DFT results

Formula & Case & Theory & Remark & Quadrupole coupling C_Q of ⁶⁷Zn [MHz] \\
\hline
melt-quenched amorphous InGaZnO$_4$ (quench rate 270 K/ps) & Zn atom (bonded to 4 O; 3.93 Å from the defect) at an O vacancy holding two H (charge +2; as one H on metal and a hydroxyl; the missing O was bonded to 2 In and 1 Ga; nearest metals Ga at 1.8 Å, In at 2.4 Å, Zn at 2.9 Å, In at 3.0 Å and In at 3.7 Å) & LAK on r2SCAN geometries & such values missed their lab check; a learned potential made the glass & 19.7 \\